According to HSE06 on r2SCAN+rVV10 geometries, polar o-ZrO₂ with 6.25% of the cations replaced by Si (epitaxially strained to the (111) plane of the polar phase at -2% biaxial strain, in its own lowest-energy orientation, single Zr₃₀Si₂O₆₄ SQS) (remark: not checked against measurements; the polar phase is strongly distorted; the best-oriented polar phase is strongly distorted) has a highest filled level relative to the polar Pca21 film's (aligned at the anions) of 0.00 eV and a lowest empty level relative to the polar Pca21 film's (aligned at the anions) of 0.00 eV.
At the HSE06 (partly with r2SCAN force constants) + T-matrix and Boltzmann transport level, interstitial boron in wurtzite aluminum nitride (q = +1, w/o free-carrier scattering, directional avg.) (remark: the same calculation in r2SCAN missed its lab check on dopants that give free carriers; the defect's scattering is probably a little low) shows a threshold defect concentration (lowering the lattice thermal conductivity at 300 K by 10%) of 5.1e+18 cm⁻³ and a threshold defect concentration (lowering the lattice thermal conductivity at 300 K by 50%) of 8.4e+19 cm⁻³.